DFT results

| Formula | Case | Theory | Remark | Result |
|---|---|---|---|---|
| O vacancy with added F near the amorphous HfO<sub>2</sub>/amorphous In<sub>2</sub>O<sub>3</sub> interface | z = 0.0 Å into amorphous HfO<sub>2</sub>, with z = 0 at interface 1 | DFT (r2SCAN) | one site in one model; a lower structure may be missing; not checked against measurements | binding energy (positive if bound) relative to a free F atom (Fermi level at the VBM of amorphous In2O3) 4.05 eV; binding energy (positive if bound) relative to a free F atom (Fermi level at mid-gap of amorphous In2O3) 4.61 eV; binding energy (positive if bound) relative to a free F atom (Fermi level at the CBM of amorphous In2O3) 5.17 eV |
| gas-phase reaction As(OEt)3 + H2O → As(OH)(OEt)2 + EtOH | - | ωB97M-V | not checked against measurements; the barrier from the reactants' complex may be much higher | activation enthalpy at 298 K (one step, from separated reactants) 95.2 kJ/mol; Gibbs energy of activation at 298 K and 1 bar (one step, from separated reactants) 147 kJ/mol; Gibbs energy of activation at 500 K and 1 bar (one step, from separated reactants) 181 kJ/mol; Gibbs energy of activation at 700 K and 1 bar (one step, from separated reactants) 214 kJ/mol; activation entropy at 298 K and 1 bar (one step, from separated reactants) -173 J/(mol K) |